[HISS] oxygen vacancy (V_O) close to the interface between amorphous HfO2 and amorphous In2O3, at a depth of 2.0 Å in amorphous HfO2 from interface 1 (remark: one site in one model; one charge is only metastable; a lower structure may be missing; the same calculation in HSE06 missed its lab check): ε(+2/0) − E_VBM, a-In2O3 = 3.77 eV